First-principles data

At the r2SCAN ΔSCF on r2SCAN+rVV10 geometries level, a C atom (bonded to H, O and 2 C) of intact adsorbed iPrOH on distorted, bare (100) slab of cubic TaN (0.65 nm⁻² coverage) (remark: not checked against measurements; the thin slab distorts; the surface is metastable, as it has a lower form; the slab is probably too thin, so it may be 0.4 eV off) shows an initial-state part of the C 1s shift (relative to C bonded to H, O and 2 C in gaseous iPrOH, after adding the adsorbate-free surface's work function) of 1.25 eV. At the r2SCAN ΔSCF on r2SCAN+rVV10 geometries level, a C atom (bonded to 3 H and C; 4.3 Å above the adsorbate-free surface's top heavy atom) of intact adsorbed tBuCOOH on bare TiN(100) surface (0.86 nm⁻² coverage) (remark: not checked against measurements; at best metastable, as a reacted form is lower) shows an initial-state part of the C 1s shift (relative to C bonded to 3 H and C in gaseous tBuCOOH, after adding the adsorbate-free surface's work function) of -0.46 eV. At the r2SCAN ΔSCF level, the C-H pair (C(O)–Hᵢ) in alpha-Al₂O₃ (charge +1, atom: C with 1 H at 1.08 Å, 1 O at 1.71 Å and 4 Al at 1.99 to 2.22 Å, part of the defect) (remark: such values missed their lab check) shows an initial-state part of the C 1s shift (relative to C on Al's site at charge +1) of -6.79 eV. At the r2SCAN ΔSCF on r2SCAN+rVV10 geometries level, a C atom (in C2H6In; bonded to 3 H and In) of the adsorbed product of the step InMe3 → InMe2* + Me* on adsorbate-free Mo(110) (0.89 nm⁻² coverage) (remark: not checked against measurements; the product may have lower forms) shows an initial-state part of the C 1s shift (relative to C bonded to 3 H and In in gaseous InMe3, after adding the adsorbate-free surface's work function) of 0.94 eV. At the r2SCAN ΔSCF on r2SCAN+rVV10 geometries level, a C atom (in CH3O; bonded to 3 H and O, and to La of the surface) of reacted MeOH (split into CH3O (on La) and H (on La and O)) on bare hexagonal La2O3(0001) (coverage 0.83 per nm²) (remark: not checked against measurements; other products may be lower) shows an initial-state part of the C 1s shift (relative to C bonded to 3 H and O in gaseous MeOH) of 0.03 eV. According to r2SCAN ΔSCF on r2SCAN+rVV10 geometries, a C atom (bonded to H, N and C; one of 2 alike) of intact adsorbed pyridine on clean Si(100)-p(2×2) with buckled dimers (0.85 nm⁻² coverage) (remark: not checked against measurements) has an initial-state part of the C 1s shift (relative to C bonded to H, N and C in gaseous pyridine) of 2.24 eV. At the r2SCAN ΔSCF on r2SCAN+rVV10 geometries level, a C atom (bonded to H and 2 N; C-N 1.32 to 1.34 Å) of intact adsorbed 1,2,4-triazole on adsorbate-free Cu(111) (1.14 nm⁻² coverage) (remark: not checked against measurements) shows an initial-state part of the C 1s shift (relative to C bonded to H and 2 N in gaseous triazole, 1.32 and 1.34 Å from its heavy neighbours, after adding the adsorbate-free surface's work function) of 1.35 eV. At the r2SCAN ΔSCF level, the C-vacancy pair (C(O)–V(O)) in beta-Ga₂O₃ (charge -2, on the O site with 3 Ga at 1.84 to 1.94 Å and the O site with 4 Ga at 1.87 to 2.07 Å, atom: C with 4 Ga at 1.87 to 1.96 Å, part of the defect) (remark: such values missed their lab check) shows an initial-state part of the C 1s shift (relative to interstitial C at charge +4) of -10.31 eV.